DFT results

crystal; symmetry; method; remark; electron band mass [m0]
Sc3H2FBr3I3; #8; HSE06+D3(BJ); -; 1.72
InGa4P5; Imm2; r2SCAN+D3(BJ)-ATM; -; 0.33
In2BP3; I-4m2; r²SCAN; doubtful; 0.26
ScGa2N3; Imm2; vdW-DF-C09; -; 0.30
GeAs2S4; #166; r2SCAN+rVV10; -; 0.24
Rb2SeCl4Br2; I4/mmm; rMGGAC; -; 0.57
SnNa2Cl5F; #8; HSE; -; 0.59
AlSbF6; #12; GGA-PBEsol; doubtful; 0.97
Rb2TiBr2Cl4; I4/mmm; r²SCAN; doubtful; 2.42
Zn2SrP2; #164; PBEsol+D3(BJ); -; 0.32
B5N3P2; Imm2; GFN1-xTB (tight binding); -; 0.87
Al7As5Sb2; #119; GGA-PBEsol; -; 0.18